## RhSn2 in I4/mcm, As substituting for Sn, 25% As
LDA results
average DOS within approximately ±0.4 eV of the Fermi level: 0.464 states/eV per atom

## Ta3Nb2TiC6 in P1, No. 1, neutral C interstitial, vs. pure elements, 24 atoms/cell
r²SCAN-L results
remark: doubtful: it includes the strain energy of another functional's geometry
E_f: 5.27 eV

## SrTiNiAs2 in I-4m2, (100) surface, 7.9 Å film
r²SCAN results
surface energy per unit area: 1.09 J m⁻²

## ordered Cd0.6Hg0.4Se0.4Te0.6 in Cm, No. 8
MS-B86bl results
calculated E_LUMO − E_HOMO: 0.089 eV